crystal & space group & method & result \\
\hline
orthorhombic Zn3CuSr & Cmcm, No. 63 & PBEsol & Debye temperature from elastic wave velocities 201.4 K \\
La2SbBr2 & P-3m1 & rev-vdW-DF2 & electronic density of states near the Fermi level (within about 0.4 eV) 0.465 states/eV per atom \\